Calculated properties

r2SCAN meta-GGA run on Ti2Pd2InBi (I-42d), (1 0 1) surface plane, terminated by half a layer of Pd over TiBi, Pd and TiIn finished: outward relaxation of surface Pd atoms relative to the slab center = -0.27 Å
r2SCAN+rVV10 run on BiInSe2 (C2/m), (0 0 1) surface plane, terminated by half a layer of In over Se finished: outward relaxation of surface In atoms relative to the slab center = -1.13 Å
r2SCAN meta-GGA run on BaBiO3 (Pm-3m), (1 1 0) surface plane, terminated by half a layer of O over BaBiO finished: outward relaxation of surface O atoms relative to the slab center = -0.71 Å
r2SCAN meta-GGA run on triclinic EuMo6S8, (0 1 0) surface plane, terminated by half a layer of Eu over S finished: outward relaxation of surface Eu atoms relative to the slab center = -1.26 Å
r2SCAN+rVV10 run on NbSe3 (P21/m), (1 0 -1) surface plane, terminated by Se over 2 Se finished: outward relaxation of surface Se atoms relative to the slab center = 0.03 Å
r2SCAN meta-GGA run on Sr2(O2)F2 (C2/m), (0 0 1) surface plane, terminated by F over Sr finished: outward relaxation of surface F atoms relative to the slab center = -0.03 Å
r2SCAN meta-GGA run on Bi2B8O15 (P-1), (0 0 1) surface plane, terminated by O over BiB2O2 finished: outward relaxation of surface O atoms relative to the slab center = -0.53 Å
r2SCAN meta-GGA run on baddeleyite-type TiO2 (P21/c), (0 0 1) surface plane, terminated by O over O and Ti finished: outward relaxation of surface O atoms relative to the slab center = -0.05 Å
r2SCAN meta-GGA run on Pr2Ni2Sn (Immm), (0 1 1) surface plane, terminated by half a layer of Sn over PrNi finished: outward relaxation of surface Sn atoms relative to the slab center = -0.17 Å
r2SCAN meta-GGA run on Y5Ge6 (Cmmm), (001) surface, ending in half a plane of Y2Ge4 over Y3Ge2 finished: outward relaxation of surface Ge atoms relative to the slab center = -0.18 Å, outward relaxation of surface Y atoms relative to the slab center = -0.21 Å
r2SCAN meta-GGA run on SrBi2O6 (P63/mcm), (10-10) surface plane, terminated by half a layer of SrO2 over Bi finished: outward relaxation of surface O atoms relative to the slab center = 0.04 Å, outward relaxation of surface Sr atoms relative to the slab center = -0.70 Å
r2SCAN meta-GGA run on YCrS3 (Pnma), (0 1 0) surface plane, terminated by half a layer of Cr over S finished: outward relaxation of surface Cr atoms relative to the slab center = -0.34 Å
r2SCAN meta-GGA run on HfCo2Si2 (I4/mmm), (0 0 1) surface plane, terminated by half a layer of Hf over Si finished: outward relaxation of surface Hf atoms relative to the slab center = -0.51 Å
r2SCAN meta-GGA run on CaHfSiO5 (C2/c), (1 1 0) surface plane, terminated by O over CaSiO, O and O finished: outward relaxation of surface O atoms relative to the slab center = -0.15 Å
r2SCAN meta-GGA run on LaRh2Ge2 (I4/mmm), (0 0 1) surface plane, terminated by half a layer of La over Ge finished: outward relaxation of surface La atoms relative to the slab center = -0.47 Å
r2SCAN meta-GGA run on σ-Ta2Al (P42/mnm), (0 0 1) surface plane, terminated by half a layer of Ta over Ta6Al5 finished: outward relaxation of surface Ta atoms relative to the slab center = -0.17 Å
r2SCAN+rVV10 run on In2AlSb3 (I-4m2), (1 0 0) surface plane, terminated by In2AlSb3 over In2AlSb3 finished: outward relaxation of surface In atoms relative to the slab center = -0.53 Å, outward relaxation of surface Al atoms relative to the slab center = -0.55 Å
r2SCAN+rVV10 run on B1 SrSe, (1 0 0) surface plane, terminated by SrSe over SrSe finished: outward relaxation of surface Sr atoms relative to the slab center = -0.07 Å, outward relaxation of surface Se atoms relative to the slab center = 0.02 Å
r2SCAN+U run on SrV2O5 (Pmmn), (0 2 1) surface plane, terminated by O over O and V finished: outward relaxation of surface O atoms relative to the slab center = -0.16 Å
r2SCAN meta-GGA run on TiTa2C3 (Immm), (0 0 1) surface plane, terminated by half a layer of TiC over TaC finished: outward relaxation of surface Ti atoms relative to the slab center = -0.25 Å, outward relaxation of surface C atoms relative to the slab center = -0.12 Å
r2SCAN meta-GGA run on Mg6Bi2PN (Fm-3m), (100) surface, ending in half a plane of Bi over Mg finished: outward relaxation of surface Bi atoms relative to the slab center = -0.01 Å
r2SCAN meta-GGA run on Li4GeO4 (Cmcm), (1 1 0) surface plane, terminated by Li over 2 Li finished: outward relaxation of surface Li atoms relative to the slab center = -0.13 Å
r2SCAN meta-GGA run on YScPd (Pnma), (100) surface, ending in Pd over Sc finished: outward relaxation of surface Pd atoms relative to the slab center = -0.43 Å
r2SCAN meta-GGA run on Ba2LaRuO6 (C2/m), (0 0 1) surface plane, terminated by half a layer of La over O finished: outward relaxation of surface La atoms relative to the slab center = -0.21 Å